Simulation summary

MgZnPbSnTe4 (space group P2/m) by DFT-r2SCAN => mean Te-site bond distance (CN = 6) 3.084 Å
Au4SnSiS6 (space group Cm) by DFT-PBEsol (remark: doubtful) => total (electronic + ionic) dielectric constant 9
monoclinic BiSn2Hg2As3 (space group No. 5) by DFT-r2SCAN => average distance d_avg from As to the 4 nearest atoms 2.675 Å, average distance d_avg from Bi to the 4 nearest atoms 2.911 Å
monoclinic Na2HPS4 (space group No. 8) by DFT-PBEsol => formation energy from the elements -0.7 eV/atom
SrBi2Al2O7 (space group R32) by DFT-r2SCAN => frequency of the lowest Γ-point optical mode (negative values denote imaginary frequencies) 35.42 cm-1, mean clamped-ion dielectric constant 3.430, long-wavelength refractive index n_∞ averaged over polarisation directions 1.852, linear birefringence (e-ray index minus o-ray index) -0.144
rhombohedral La2Ge2Se (space group No. 166), at 4 GPa by r²SCAN+SOC => average volume per atom 25 Å3/atom
SrAl4O7 (space group C2/c), +2% uniaxial strain along [010] by r²SCAN+D4 => theoretical bandgap 4.3 eV [measured: SrAl4O7 (C2/c): optical gap 5.11 eV (powder, doped with 15% Dy3+, combustion synthesis, UV absorption)]
tetragonal GaMgN (space group No. 129) by PET-OMAD-S (machine-learned potential) => average volume per atom 13 Å3/atom
cubic YRa2PO6 (space group No. 225) by DFT-r2SCAN => G_VRH 90.18 GPa, polycrystalline Young's modulus (Hill) 227.4 GPa, Poisson's ratio (Hill) 0.261, polycrystalline longitudinal sound velocity 5.817 km/s, transverse wave speed c_T in a polycrystalline solid 3.309 km/s
Al4N3P (space group I-42m), on the lattice of Ga4N3P by DFT-HSE06 => theoretical smallest direct gap 2.208 eV
triclinic PbSnCd2PSb3 (space group No. 1) by DFT (LDA) => frequency of the lowest Γ-point optical mode (negative values denote imaginary frequencies) 34.97 cm-1
trigonal Al2Pt2LaSc (space group No. 164) by DFT-PBEsol => average volume per atom 20 Å3/atom
orthorhombic PdW4 (space group No. 69) by HSE03 => theoretical bandgap 0.0 eV
rhombohedral PtLaSi2 (space group No. 166) by PBEsol+SOC => N(E) within ~0.2 eV of E_F 0.397 states/eV per atom, Fermi velocity averaged over the Fermi surface 5.408 10⁵ m/s
hexagonal AlB2 (space group No. 191), uniaxially strained by +1.2% along [11-20] by DFT-HSE06 => average volume per atom 9 Å3/atom
hexagonal VZr2C (space group No. 187) by DFT-PBEsol => N(E) within ~0.2 eV of E_F 1.141 states/eV per atom
hexagonal MgBa3O4 (space group No. 194) by AK13 => conduction-band effective mass 0.43 mₑ
tetragonal Li2MgSiTe4 (space group No. 121), uniaxially strained by +2% along [100] by DFT-r2SCAN => total (electronic + ionic) dielectric constant 8
ScIrCoIn (space group I-4m2) by DFT-HSE06 => theoretical bandgap 0.0 eV
CuGa3Sb2Te2 (space group P-4m2), on the lattice of CuGa3As2Te2 by DFT-HSE06 => theoretical bandgap 1.0 eV
cubic Sr3AsBr3 (space group No. 221) by PET-MAD-S 1.6 (machine-learned potential) => G_VRH 20.11 GPa, polycrystalline Young's modulus (Hill) 49.53 GPa, C11 77.25 GPa, C12 7.48 GPa, C44 13.67 GPa, Poisson's ratio (Hill) 0.231
CdGePAs (space group R3m) by PET-OMAD-S (machine-learned potential) => bulk modulus B_0 59 GPa
rhombohedral Rb3TeO3F3 (space group No. 146) by DFT-PBEsol => frequency of the lowest Γ-point optical mode (negative values denote imaginary frequencies) 48.82 cm-1, mean clamped-ion dielectric constant 2.543, long-wavelength refractive index n_∞ averaged over polarisation directions 1.595, linear birefringence (e-ray index minus o-ray index) -0.016
orthorhombic ordered Mg0.5Cd0.5Se0.5S0.5 (space group No. 25) by DFT-r2SCAN => volumetric mass density 5.027 g/cm³, nearest-neighbor distance averaged over all atoms 2.694 Å, lattice constant a 3.869 Å, b-axis length 5.453 Å, lattice parameter c 7.758 Å, average distance d_avg from S to the 6 nearest atoms 2.736 Å